First-principles data

ZnO (P63mc) with Mo on 2.78% of the Zn sites (1.2×10²¹ cm⁻³), periodic array of neutral dopants, at the undoped r2SCAN lattice, site symmetry 3m, no spin-orbit coupling
functional: HSE06 on r2SCAN geometries
remark: not checked against measurements
mean energy of the lowest minority-spin Mo d level in the conduction band (above the valence band edge): 4.64 eV
bottom of the lowest minority-spin Mo d level in the conduction band (above the valence band edge): 4.63 eV
top of the lowest minority-spin Mo d level in the conduction band (above the valence band edge): 4.66 eV
filling of the lowest minority-spin Mo d level in the conduction band: 0.0 %
share on Mo of the lowest minority-spin Mo d level in the conduction band: 80 %